First-principles data

ωB97X-D3(BJ) run on gas-phase reaction Al(CH3CH(CH3)O)(CH3)2 + Si(OH)2(OSiH3)2 → Al(OSi(OH)(OSiH3)2)(CH3)2 + CH3CH(CH3)OH, second reactant: a molecular model of a geminal silanol; surface modeled: silica (remark: the new group bends back onto the metal, which a surface may not allow) finished: d(Al–O) of the new bond in the first product = 1.73 angstrom, Mayer's bond order for the new aluminum-oxygen bond in the first-listed product = 1.01, charge on Al in the first product from Hirshfeld population analysis = 0.56 e
ωB97X-D3(BJ) run on gas-phase reaction Al(CH3CH(CH3)O)(CH3)2 + Si(OH)(CH3)(OSiH3)2 → Al(OSi(CH3)(OSiH3)2)(CH3CH(CH3)O)(CH3) + CH4, second reactant: a molecular model of a silanol beside a methyl; surface modeled: a low-k organosilicate (remark: the new group bends back onto the metal, which a surface may not allow) finished: d(Al–O) of the new bond in the first product = 1.71 angstrom, Mayer's bond order for the new aluminum-oxygen bond in the first-listed product = 1.07, charge on Al in the first product from Hirshfeld population analysis = 0.58 e
ωB97X-D3(BJ) run on transition state of the gas-phase ligand exchange Ir(acac)(CO)2 + AlH3 → IrH(CO)2 + AlH2(acac), singlet path, step 2 of 2; acac: acetylacetonate finished: separation of the aluminum and oxygen atoms between which the reaction forms a bond = 1.85 angstrom, Mayer bond index of the Al-O bond that the reaction creates = 0.84
B3LYP-D4/C-PCM run on the third transition state in the aqueous cleavage of the Al-O bond of Al(OH)2(H2O)-OSi(OH)3 (a cluster model of a silicate of Al) by NH3, 3 further explicit waters, etchant at 1 mol/L, a path on which the metal first binds the new group; at this point: Al-O breaks finished: interatomic distance r(Al-O) for the bond to the departing group = 2.795 angstrom, magnitude of the unstable-mode frequency = 79 cm^-1
ωB97X-D3(BJ) run on product complex of the gas-phase ligand exchange Ir(acac)(CO)2 + AlH3 → IrH(CO)2 + AlH2(acac), singlet; acac: acetylacetonate finished: separation of the aluminum and oxygen atoms between which the reaction forms a bond = 1.82 angstrom, Mayer bond index of the Al-O bond that the reaction creates = 0.73
B3LYP-D4/C-PCM run on aqueous [C2H8AlO8]⁺ (SMILES O=C1[O][Al+:1](<-[OH2])(<-[OH2])(<-[OH2])(<-[OH2:2])[O]C1=O, between its mapped atoms), before any attack finished: interatomic distance r(Al-O) for the bond to the departing group = 1.908 angstrom
ωB97X-D3(BJ) run on an intermediate of the gas-phase ligand exchange Ir(acac)(CO)2 + Al(CH3)2Cl → IrCl(CO)2 + Al(acac)(CH3)2, singlet, with both the old and the new bonds; acac: acetylacetonate finished: separation of the aluminum and oxygen atoms between which the reaction forms a bond = 1.83 angstrom, Mayer bond index of the Al-O bond that the reaction creates = 0.74
ωB97X-D3(BJ) run on the product complex of the gas-phase ligand exchange Co(acac)2 + AlH3 → CoH(acac) + AlH2(acac), quartet; acac: acetylacetonate finished: separation of the aluminum and oxygen atoms between which the reaction forms a bond = 1.83 angstrom, Mayer bond index of the Al-O bond that the reaction creates = 1.42